Computed values

Compound & Space group & System & Method & Result \\
\hline
BaGa(BO3)F2 & P63/m & (0001) surface, ending in GaBO3 over F, from the bulk band edges & r²SCAN & electron affinity χ 1.74 eV \\
BiAlB$_2$O$_6$(10$\bar{1}$) surface & C2 & terminated by O over O, from the bulk band edges & r²SCAN & ionisation energy 8.55 eV \\